| Crystal | Symmetry | Functional | me* [m0] |
|---|---|---|---|
| Tl3Sc(BO3)2 | P-3m1, #164 | r2SCAN | 0.71 |
| YInBr6 | C2, #5 | r²SCAN+rVV10 | 0.96 |
| C14H14N2NiO5S2 | P-1, #2 | r²SCAN+rVV10 | 21.00 |
| NaSeO2Cl | P21/m | r2SCAN | 0.56 |
| Cs2HfCl8 | C2/m, #12 | r²SCAN+rVV10 | 1.70 |
| RbAg2Hg2F7 | Immm, #71 | r2SCAN | 0.42 |
| C6H5K2NaO7 | P-1, #2 | r²SCAN+rVV10 | 2.30 |
| GaTeSe2 | Pm, #6 | r²SCAN+rVV10 | 0.41 |
| In2GaF5 | I4mm, #107 | r²SCAN+rVV10 | 0.60 |
| La2GeAt2 | P-3m1 | r²SCAN+rVV10 | 0.42 |
| zircon-type ErVO4 | - | r2SCAN | 1.20 |
| TlAlBr4 | P2/c, #13 | r²SCAN+rVV10 | 1.10 |